DFT results

[r2SCAN meta-GGA] tetragonal Ba₃ZrRuO₇ [I4mm] (remark: the magnetic order is undecided): largest atomic magnetic moment = 1.22 μ_B, spontaneous magnetization = 0.14 T, magnitude of the spin polarisation P at the Fermi energy = 89 %, E(lowest non-FM order) − E(FM) = 0.0 meV per magnetic atom